{"formula": "Hf2ZrTi3Nb3Ga3", "sg": "Cmm2", "xc": "LAK", "remark": "doubtful: it includes the strain energy of another functional's geometry", "energy of mixing from HfTiNbGa and ZrTiNbGa in the P4mm structure [meV/atom]": 0.534}